| Compound | Symmetry | System | Functional | Remark | Result |
|---|---|---|---|---|---|
| SiO2 on Si(001) under 1.5% biaxial tension | - | Si atom (bonded to 4 Si at 2.36 to 2.37 Å; 8.7 Å into the Si from the interface) in a stack | PBEsol ΔSCF on HSE06 geometries | atoms' shifts narrowly missed their lab check; one small model of the interface; the frozen core made Si's shifts 12% too large in test molecules | Si 2p chemical shift from the average binding energy in the bulk-like region of the elemental Si -0.01 eV; initial-state Si 2p core-level shift with respect to the average line position in the Si interior -0.01 eV; screening contribution to the Si 2p binding energy shift relative to the average in the interior of the Si layer 0.00 eV |
| 180° DW on (101̄0) in wurtzite-type CuBr | - | (10-10) inversion domain boundary, IDB* structure, εxx = εyy = -3% with z ∥ c | r2SCAN+rVV10 | not checked against measurements; small changes of the gap are unreliable | calculated band gap Eg (of a single domain, on the supercell's k-mesh) 0.95 eV; calculated band gap Eg (with the walls, on the supercell's k-mesh) 0.91 eV; VBM shift relative to a single domain -0.04 eV; conduction band edge relative to a single domain's -0.08 eV |
| H-transfer step from adsorbed CH₃C(C)CH to the Ru(0001) surface, CH₃C(C)CH* → CH₃C(C)C* + H* | - | - | harmonic transition-state theory on r2SCAN+rVV10//rev-vdW-DF2 | the same calculation in rev-vdW-DF2 missed its lab check on barriers | log10 of the rate constant of the forward reaction in s⁻¹ at 200 °C 7.5; log10 of the rate constant of the forward reaction in s⁻¹ at 300 °C 8.5; log10 of the rate constant of the forward reaction in s⁻¹ at 400 °C 9.2; 300 °C reverse rate constant per site at unit coverages, log10(k/s⁻¹) 8.0 |
| silicon | - | Sc_Si, charge state -1, free-carrier scattering neglected, defect concentration 1 × 10²⁰ cm⁻³ | r2SCAN + T-matrix and Boltzmann transport | this method missed its lab check on dopants that give free carriers; its structure depends on the supercell's size | lattice thermal conductivity reduction at room temperature 61 %; additional thermal resistivity at room temperature 9.3 m K/kW |
| dissociative attachment process e + OsO₂Cl₂ → Cl + OsO₂Cl⁻ in the gas phase | - | - | r2SCAN-D4//ωB97X-D3(BJ) | not checked against measurements | reaction threshold energy from thermochemistry at 0 K 0.11 eV |
| clean W(110) surface | - | tetrakis(dimethylamido)hafnium adsorbed on a full inhibitor layer of butylphosphonic acid (bound by BuPO3H2 → PC4H10O3* + ½ H2; 5.4 per nm²), less one molecule per cell,, 10 Pa gas pressure, 1.48 nm² cell | transition-state theory on optB88-vdW//r2SCAN+rVV10 | not checked against measurements; the reference layer relaxed to a lower form; with estimated vibrations | log10(θ) at adsorption-desorption equilibrium for the intact molecule, 250 °C, reactions ignored -7.4 |
| F in place of one Ni atom 3.8 Å below the Ni-terminated δ-Ni2Si(100) surface | - | axes b < a < c, F relaxes off the site | rev-vdW-DF2 | this method missed its lab check on pure metals; the clean slab may be magnetic | formation energy of substitutional F on the Ni site, with μ_F from gas-phase HF − ½ H₂ and μ_Ni from ferromagnetic bulk Ni 2.61 eV |
| bare NiSi(010), in the setting Pnma, whose b is the shortest axis | - | N atom (bonded to 2 H, and to Si of the surface) of intact adsorbed NH2, coverage 0.89 per nm² | RPBE ΔSCF on r2SCAN+rVV10 geometries | its lab check passed, but had no case like this; the thin slab distorts; the surface is metastable, as it has a lower form | N 1s core-level binding energy relative to EF (calibrated against one experimental peak) 397.91 eV |
| amorphous SiO₂ with 4.1 OH/nm² | - | reaction O-H* + Ru(tmm)(CO)3 → O-Ru(CO)3(tmm·H)* (Ru(tmm)(CO)3 = tricarbonyl(trimethylenemethane)ruthenium) at a full inhibitor layer of methanesulfonic acid (bound by MeSO3H + OH* → CH3SO3* + H2O; 3.4 per nm²), less one molecule per cell,, 10 Pa gas pressure, 1.45 nm² cell | transition-state theory on HSE06-D3(BJ)//r2SCAN+rVV10 | not checked against measurements; from a constrained structure, not a true saddle; one patch of a glass that a learned potential made; the slab has a lower form; with estimated vibrations | Arrhenius activation energy Ea with the adsorbed state as initial state, T = 250 °C 1.50 eV; log10[k(250 °C)/s⁻¹] for the adsorbed precursor state reacting -2.5; log10 of the rate constant of the reverse reaction in s⁻¹ at 250 °C 6.5; log10(forward TOF / s⁻¹) at 250 °C, without the back reaction -8.5 |
| O-deficient orthorhombic Pca2_1 HfO₂ with uncompensated vacancies on 1.56% of the O sites | - | stress-free Hf₃₂O₆₃ supercell, uniform polarization switching through the Pbcm phase, oxygen passing through the cation planes | DFT (LDA) | not checked against measurements | ferroelectric switching barrier 152.1 meV per formula unit; energy of the switched state relative to the initial state, with the dopant sites unchanged 0.1 meV per formula unit; c-axis spontaneous polarization, half the polarization change on switching 66.6 μC/cm² |
| MoO₂(C₂H₅)Br* → MoO₂Br* + C₂H₅* on Mo(110) | - | - | harmonic transition-state theory on optB88-vdW//rev-vdW-DF2 | the same calculation in rev-vdW-DF2 missed its lab check on barriers | log10 of the rate constant of the forward reaction in s⁻¹ at 200 °C 7.7; log10 of the rate constant of the forward reaction in s⁻¹ at 300 °C 8.7; log10 of the rate constant of the forward reaction in s⁻¹ at 400 °C 9.3; 300 °C reverse rate constant per site at unit coverages, log10(k/s⁻¹) 6.4 |
| Al₂O₃/SiO₂ on a (001)-oriented silicon substrate | - | O atom (bonded to 2 Si at 1.59 to 1.62 Å with an angle of 128°; 2.4 Å into the amorphous SiO2 from the Si/SiO2 interface at the channel's upper face) in a stack | DFT-HSE06 | one small model of the interface | ground-state intrinsic atomic orbital (IAO) charge on the oxygen atom -0.92 e |
| HfO₂:Ti (Pca2₁, Ti on 3.12% of cation sites) | - | zero stress, single Hf₃₁TiO₆₄ SQS, single domain, axis 1 ∥ long axis, axis 3 ∥ P (fluorite reference) | r2SCAN+rVV10 | not checked against measurements | C11 397 GPa; C22 415 GPa; C33 405 GPa; C23 132 GPa; C13 113 GPa; C12 151 GPa |
| AlTiN₂ | No. 141 | Ru_Ti, chemically ordered alloy | DFT-r2SCAN | not checked against measurements | solution energy of Ru relative to bulk Ru and bulk Ti 4.15 eV |
| a-Al₂O₃ with F coverage of 7.2 nm⁻² | - | surface F atom (bonded to Al, and to Si of the adsorbate; 0.1 Å below the adsorbate-free surface's top heavy atom) beside reacted SiF4 (split into F3Si (on Al, F and O) and F (on Al)), θ = 0.90 nm⁻² | r2SCAN ΔSCF on r2SCAN+rVV10 geometries | its lab check passed, but had no case like this; one small patch, and a learned potential made the glass; the surface is metastable, as it has a lower form; other products may be lower | F 1s BE (vs. E_vac of the adsorbate-free surface, one-point calibration to experiment) 693.20 eV |
| ZrO₂(1̄11) (monoclinic, hydroxylated, bridging OH at 4.5 nm⁻²) | - | surface Zr atom (bonded to 6 O, and to O of the adsorbate; 1.8 Å below the adsorbate-free surface's top heavy atom) beside reacted H2O2 (split into HO2 (on Zr) and H (on O)), θ = 0.75 nm⁻² | r2SCAN on r2SCAN+rVV10 geometries | other products may be lower | Bader effective charge of zirconium in the ground state 2.63 e; Zr Bader charge (core-hole state, incl. hole charge) 2.67 e |
| wurtzite AlN with Zn on 16.7% of the cation sites and Hf on 16.7% of the cation sites | - | (0001) film at -2% biaxial strain, one quasi-random Al32Zn8Hf8N48 cell | DFT (LDA) | not checked against measurements | static dielectric tensor component ε11 = ε22 at constant strain (3 ∥ c) 9.74; static dielectric constant along c at fixed strain 12.59 |
| the aqueous cleavage of the Ge-Si bond of Ge(SiH3)(OH)2-SiH3 (a cluster model of SiGe) by NH2O⁻ | - | 3 further explicit waters, etchant at 1 mol/L, associative path | LC-ωPBE-D3(BJ)/SMD//B3LYP-D4 | this method missed its lab check | Gibbs energy ΔG of the post-reactive complex relative to the reactants at infinite separation (25 °C) -14.4 kJ/mol |
| single Sr atom on freestanding pristine monolayer PtSe₂ in the 1T phase | - | - | HSE06+rVV10 on r2SCAN+rVV10 geometries | the same calculation in r2SCAN+rVV10 missed its lab check; may not be converged | ΔETS for atom permeation, referenced to the gas-phase atom 0.67 eV |
| LiNbO3-type lithium tantalate | - | Tiᵢ | DFT-r2SCAN | the spin is unsure; a lower state may be missing | unpaired-electron count n_unp at a net charge of +2 0.0 |
| S at the Σ7 (321)[-111] symmetric tilt grain boundary in fcc Cu | - | substituting for Cu, 1.05 solute atoms per nm² | LAK + Landauer transport | the same calculation in r2SCAN missed its lab check on pure metals' clean boundaries; may not be converged | change in specific resistance relative to the clean grain boundary 0.125 fΩ m²; specific resistance 0.288 fΩ m²; mean probability of electron backscattering at the interface 24.7 %; G/A (Landauer) 0.8596 ×10¹⁵ S/m² |
| aqueous cleavage of the Si-O bond of Si(C2H5)(OH)2-OSiH3 (a cluster model of a low-k film or a silane's monolayer) by F⁻ | - | microsolvated by 3 extra waters, 1 mol/L etchant, associative route | ωB97M-V/SMD//B3LYP-D4 | this method missed its lab check | ΔE‡_elec(gas) contribution to ΔG‡ (25 °C) -83.9 kJ/mol; continuum solvation component of the Gibbs free energy barrier at 25 °C 68.6 kJ/mol; ΔZPE‡ at 25 °C 17.6 kJ/mol; thermal enthalpy term ΔH‡_therm of the Gibbs energy of activation at 25 °C -6.7 kJ/mol; entropic component of the activation free energy (−TΔS, 25 °C) 72.1 kJ/mol |
| rutile TiO2 | P42/mnm | Ru on Ti's site | r2SCAN with HSE06 band edges | less sure for a partly filled d or f shell; a charge may not be stable; the host's gap is unsure | (3+/2+) thermodynamic transition level above the valence band edge 0.73 eV; (3+/2+) thermodynamic transition level below the conduction band edge 2.65 eV; (2+/+) thermodynamic transition level above the valence band edge 0.77 eV; (2+/+) thermodynamic transition level below the conduction band edge 2.60 eV |
| gas-phase dissociation SnMeCl2⁺ → SnCl2 + CH3⁺ | - | - | ωB97M-V//ωB97X-D3(BJ) | not checked against measurements | D(0 K) 2.92 eV |